Computed values

Crystal; Case; Theory; Upward displacement of the N atom at 3.46 fs [Å]; Upward displacement of the N atom at 7.37 fs [Å]; Upward displacement of the N atom at 11.29 fs [Å]; Upward displacement of the N atom at 16.64 fs [Å]; Upward displacement of the N atom at 22.4 fs [Å]; Upward displacement of the N atom at 28.17 fs [Å]
TiN(111), with a full layer of O in the places of the next N; recoil ejection of N from the surface, single trajectory, N bonded to 6 Ti atoms of the slab and 2.18 Å lower than the highest atom, given 18.31 eV of kinetic energy along the outward normal, 0.93 nm² supercell, T = 0 K; r2SCAN molecular dynamics; 0.54; 1.07; 1.51; 2.05; 2.58; 3.02